Within r2SCAN+rVV10, GaNd<sub>5</sub>Se<sub>4</sub> (I4/m, no. 87) is found to have a crystallographic density D<sub>x</sub> of 6.83 g/cm^3, an energy relative to the most stable decomposition products of 0 meV per atom and a density of states at the Fermi level of 0.33 per eV per atom.

Within the study of a defect (r2SCAN+rVV10, against HSE06's band edges), interstitial H in Ca3GaAs3 (Pnma) is found to have a defect formation energy E<sub>f</sub> (E<sub>F</sub> at midgap, most favorable chemical potentials) of 1.32 eV.

Within r2SCANh, In<sub>32</sub>O<sub>47</sub>Se (C2, no. 5) is found to have a calculated electronic band gap of 1.85 eV.

Within hybrid DFT (HSE06), CrSmO<sub>4</sub>Cl (C2/m, no. 12) (remark: 4f levels left out) is found to have a calculated direct gap E<sub>g</sub>^dir of 2.94 eV and a calculated band gap with SOC of 2.59 eV.

A (112)-oriented surface of Ti<sub>2</sub>LiO<sub>4</sub> (P2/m, no. 10) (on: anion) was studied in r2SCAN+U, where its E<sub>ads</sub>(H) on an anion equals 0.16 eV.

Within DFT (r2SCAN), a (101)-oriented surface of Ag<sub>2</sub>SiP<sub>2</sub> (I-42d, no. 122) (remark: perhaps lowered by a distortion) is found to have a surface energy γ of 0.04 J/m^2.

The (112) surface of Ca2Ga3 (Immm) was studied in DFT (r2SCAN) (remark: on (112), next to Ca), where its r2SCAN activation energy for H<sub>2</sub> dissociation from the gas phase equals 0.148 eV, its r2SCAN activation energy for dissociation of adsorbed H<sub>2</sub> equals 0.27 eV and its E<sub>TS</sub>(H<sub>2</sub> dissociation, r²SCAN) equals 0.15 eV.

A neutral vacant Se site (VSe) in Sc<sub>2</sub>GeSe (R-3m, no. 166) (Se-rich) was studied in DFT (r2SCAN), where its defect formation enthalpy ΔH<sub>f</sub> equals 4.58 eV.

Fe<sub>3</sub>MnBi<sub>4</sub>O<sub>12</sub> (P1, no. 1) was studied in DFT (r2SCAN), where its crystallographic density D<sub>x</sub> equals 8.35 g/cm^3 and its cohesion energy equals 4.52 eV per atom.

A (111)-oriented surface of BePrN (Cmcm, no. 63) was studied in r2SCAN+rVV10, where its surface energy γ equals 1.16 J/m^2.

The (0001) surface of D024 HfPt3 (P63/mmc) was studied in RPA, on RPBE's structures, where its CO adsorption energy (RPA) equals -1.23 eV.

Within r2SCAN+rVV10, Cu<sub>8</sub>Ge (Cmcm, no. 63) is found to have a Wulff-averaged surface energy of 1.67 J/m^2, a flatness of the Wulff polyhedron of 1.039, an elongation of the equilibrium crystal habit of 1.07, a sphericity of the Wulff shape of 0.94 and a 5 nm particle formation energy of 0.154 eV per atom.